Compound & Functional & Result \\
\hline
O/Pt(111) (ε = +7%) & HSE06 (our DFT code, free layers: 4, k points: 12, layers: 7) & E$_{ads}$(O) from 1/2 to 1 ML -0.15 eV \\
oxygen on a monolayer of Tc on Rh on Re(0001) & r2SCAN (our DFT code) & oxygen adsorption energy (θ = 1/4 ML) -3.75 eV; work function change at 1/4 ML -0.18 eV \\
BF insertion into H$_3$SiH$_2$Si-NH$_2$ & CCSD(T) at the basis limit & insertion barrier ΔE‡ 15.71 kJ mol⁻¹; reaction energy E$_{rxn}$ -263.83 kJ mol⁻¹ \\
Sb-doped a-Ti$_{0.50}$Ge$_{0.50}$/Ge contact (sample 1, dopant on Ge site 1 in plane 3, with 4 Ge neighbors) & HSE06 + SOC & bulk-to-site segregation energy -0.47 eV; change in n-type Schottky barrier height -0.434 eV \\
oxygen adsorbed on Os(0001) after dosing 100 L O$_2$ at 300 K & kinetic Monte Carlo on BEEF-vdW (Quantum ESPRESSO, hop ceiling: 0.01, runs: 64) & O coverage 0.66 ML \\
B substituting for Si in atomic layer 1 of the interface between amorphous Ti$_{0.33}$Si$_{0.67}$ and Si (site 2, coordinated by 1 Ti and 4 Si, sample 3) & HSE06 + SOC & bulk-to-site segregation energy -0.84 eV; change in n-type Schottky barrier height -0.02 eV \\
P migration along the Si⁰–Si²⁺–O path at the Si(001)/SiO$_2$ interface (model B, entry 29, Si–Si bond length 2.36 Å, Si–O–Si bond angle 143°) & HSE & total-energy change for the migration step -0.06 eV \\
O adsorbed on monolayer Ru on Pt(111) under -3% strain & r2SCAN (our DFT code, free layers: 2, k points: 12, layers: 4) & oxygen adsorption energy (θ = 1/4 ML) -3.02 eV \\